Computed values

* Si<sub>2</sub>H<sub>6</sub> on Si-precovered (11.8 nm⁻²), Si-terminated TaSi<sub>2</sub>(10-12), 1.53 nm² cell: rev-vdW-DF2 longest Si-H bond length in the adsorbate 1.50 Å, adsorbate Si–Si bond length 2.35 Å